{"compound": "a-InZnO (In:Zn = 5:1)", "system": "O atom (bonded to 3 In at 1.99 to 2.11 Å), undefected host, quenched structure no. 1", "method": "LAK on r2SCAN geometries", "remark": "such values missed their lab check; a learned potential made the glass", "¹⁷O QCC (C_Q) [MHz]": 4.26}
{"compound": "monoclinic (P21/c) HfO2 with Ba on 3.12% of the cation sites and Nb on 6.25% of the cation sites", "system": "stress-free, one quasi-random Hf29Nb2BaO64 cell", "method": "r2SCAN+rVV10", "remark": "not checked against measurements", "pseudocubic short-axis length [Å]": 5.107, "median of the three pseudocubic lattice parameters [Å]": 5.201, "largest pseudocubic lattice parameter [Å]": 5.260}
{"compound": "coherently strained Ru on V(110)", "system": "1 monolayer", "method": "r2SCAN+rVV10", "remark": "the slab's magnetism may be an artefact", "E_vac − EF [eV]": 4.69, "min. distance, first deposited layer to substrate vanadium atoms [Å]": 2.46, "Bader partial charge per atom in the first layer [e]": -0.48, "size of the outermost atomic layer's Hirshfeld spin moment, per atom [Bohr magnetons]": 0.00, "top-layer εd relative to EF [eV]": -1.73}
{"compound": "gaseous CCl2BrI", "system": "name: bromodichloroiodomethane", "method": "ωB97M-V without VV10//ωB97X-D3(BJ)", "remark": "not checked against measurements", "mean static electronic polarisability [Å³]": 14.3}